Cu2HgSiS2Se2 (Fmm2) was studied in DFT (r2SCAN), where its conduction-band effective mass equals 0.14 m_e.

VNO (I41md) was studied in MS0, where its conduction-band effective mass equals 0.48 m_e.

BeZnSi2P4 (I-4) was studied in DFT (r2SCAN) (remark: doubtful), where its conduction-band effective mass equals 0.41 m_e.

Within TM, Pb3Cd2SeTe4 (R-3m) (remark: doubtful: the gap is so narrow that the bands may be inverted) is found to have a conduction-band effective mass of 0.16 m_e.

Cd5HgTe6 (P31m) was studied in DFT (r2SCAN), where its conduction-band effective mass equals 0.08 m_e.

Within DFT-PBEsol, In2Ga5P7 (R3m) is found to have a conduction-band effective mass of 0.10 m_e.

K2Al2P2S (C2/m) was studied in DFT (r2SCAN) (remark: doubtful), where its conduction-band effective mass equals 0.38 m_e.

ordered SrHf0.5Zr0.5O3 (I4/m) was studied in mBEEF, where its conduction-band effective mass equals 0.66 m_e.

Within DFT-PBEsol, SrCaAuBi (F-43m) (remark: doubtful: the gap is so narrow that the bands may be inverted) is found to have a conduction-band effective mass of 0.63 m_e.

Cs2H2FBr3 (Fmm2) was studied in vdW-DF3-opt2, where its conduction-band effective mass equals 0.39 m_e.

Within HISS, Pb3ZnSe2Te2 (Amm2) is found to have a conduction-band effective mass of 0.20 m_e.

TlGeSbI6 (P312) was studied in revTPSS, where its conduction-band effective mass equals 0.42 m_e.

Within DFT (r2SCAN), Al3AsSb2 (P63mc) is found to have a conduction-band effective mass of 0.14 m_e.

Within WC, PbLaKSeTe2 (Cmcm) (remark: doubtful) is found to have a conduction-band effective mass of 1.24 m_e.

Within TASK, ordered In0.2Ga0.2Al0.6N (R3m) is found to have a conduction-band effective mass of 0.32 m_e.

Ag4Cd2Si2SeS7 (Pm) was studied in DFT (r2SCAN), where its conduction-band effective mass equals 0.21 m_e.

Cd5PbSe4Te2 (P3m1) was studied in DFT-PBEsol, where its conduction-band effective mass equals 0.13 m_e.

Within optB88-vdW, Rb2Li2GeO4 (C2/m) is found to have a conduction-band effective mass of 0.40 m_e.

Li2SrSiS4 (I-42m) was studied in TASK, where its conduction-band effective mass equals 0.46 m_e.

Within MGGAC, Li2LaYSe4 (P2/m) (remark: doubtful) is found to have a conduction-band effective mass of 0.51 m_e.

Ga7P2As5 (R3m) was studied in DFT (r2SCAN), where its conduction-band effective mass equals 0.08 m_e.

Within MGGAC, TlCdAsCl6 (P312) is found to have a conduction-band effective mass of 1.52 m_e.

BaSrCaS3 (C2/m) was studied in hybrid DFT (HSE06) (remark: doubtful), where its conduction-band effective mass equals 0.43 m_e.

Within DFT-PBEsol, CsNaCdS2 (P3m1) is found to have a conduction-band effective mass of 0.21 m_e.

ordered In0.2Al0.8As0.2Sb0.8 (R3m) was studied in DFT (r2SCAN), where its conduction-band effective mass equals 0.10 m_e.

Within DFT-PBEsol, Mg7S3Te4 (Imm2) is found to have a conduction-band effective mass of 0.21 m_e.

MoW2N6 (C222) was studied in DFT (r2SCAN), where its conduction-band effective mass equals 0.26 m_e.

Within TASK, CsRbAgSb (Ama2) is found to have a conduction-band effective mass of 0.65 m_e.

Sr2CaBN3 (P4/mmm) was studied in DFT (r2SCAN), where its conduction-band effective mass equals 0.32 m_e.

Within hybrid DFT (HSE06), MgTiRhAl (F-43m) is found to have a conduction-band effective mass of 1.17 m_e.

Sr3Bi2O8 (R-3m) was studied in HISS+SOC, where its conduction-band effective mass equals 0.40 m_e.

Within BEEF-vdW, RaBe2AsP (Cmcm) is found to have a conduction-band effective mass of 0.48 m_e.